Simulation summary

r2SCAN with semicore states gives a Ga atom (bonded to 4 O at 1.81 to 1.86 Å) in amorphous mixed oxide of indium, gallium and zinc in the atomic proportions 3:2:1 (defect-free, quenched sample 7) (remark: such values missed their lab check; a learned potential made the glass; the sign means little, as η is near 1) a C_Q(⁷¹Ga) of -9.9 MHz.
rev-vdW-DF2 predicts that an ordered monolayer of the alcohol C10H5F17O (R-OH → RO* + H*, R = 1H,1H,2H,2H-perfluorodecyl, H* on a surface anion) on uncoated rutile-phase TiO₂(110) (3.49 molecules per nm², 2 per cell) (remark: not checked against measurements; sensitive to the slab's thickness; protons moved, so the layer isn't quite the equation's product) has a ΔE_rxn per molecule (vs uncoated surface + gas, negative if favourable) of -1.85 eV and an energy change per unit area on reaction of the gas with the uncoated surface (negative if energy is released) of -6.5 eV/nm².
r2SCAN with semicore states gives an O atom (bonded to 3 Ga at 1.81 to 1.97 Å) (the higher in coupling of 2 such) in amorphous ternary oxide containing indium and gallium in a mole ratio of 1 to 2 (defect-free, quenched sample 4) (remark: such values missed their lab check; a learned potential made the glass) a C_Q (e²qQ/h) of ¹⁷O of 5.35 MHz.
r2SCAN predicts that Ga at the Ti position in hexagonal pentatitanium trisilicide (Ti₅Si₃) (P6₃/mcm, #193) (the lowest of the inequivalent sites) has a μ(Ga) of 0.01 μB, a V_rel of -1.2 Å3, a shortest Ga-Ti interatomic distance of 2.54 Å and a shortest Ga-Si interatomic distance of 2.67 Å.
r2SCAN+rVV10 predicts that an isolated Ru adatom on strained Rh(111) (in-plane εxx = εyy = −3%) (remark: not checked against measurements; the slab's magnetism may be an artefact) has an Ed (hopping, easiest direction) of 0.122 eV.
optB88-vdW//rev-vdW-DF2 gives the reaction HI* → H* + I* on Si-terminated tetragonal WSi2(112) precovered with 4.8 Cl per nm² (1.24 nm² cell) (remark: the same calculation in rev-vdW-DF2 missed its lab check on clean surfaces' barriers) an ETS − EIS, with the adsorbed reactant as initial state of 0.40 eV and a ΔETS relative to the clean surface (gas-phase reference for both) of 0.50 eV.
RPBE on r2SCAN geometries predicts that the recoil ejection of O from the surface of initially bare cubic TaN(100), then modified (added O: 7.8 per nm²) (kick along the outward normal to the O atom, which has 2 O-Ta bonds to the surface and is outermost, 0.77 nm² cell at 0 K) (remark: not checked against measurements; may be of another electronic state than r2SCAN's) has a rigid dissociation energy for loss of neutral O (no atoms relaxed) of 8.89 eV.
r2SCAN gives interstitial P in cubic cobalt disilicide (CoSi₂) (Fm3̄m, #225) (P takes a site of Co and pushes that atom out, under 1 bar of P2, if no compound forms) (remark: not checked against measurements) a log10 of the phosphorus solubility (atoms per host atom) at 100 °C of -7.7, a log10 of the phosphorus solubility (atoms per host atom) at 400 °C of -6.2 and a log10 of the phosphorus solubility (atoms per host atom) at 800 °C of -5.5.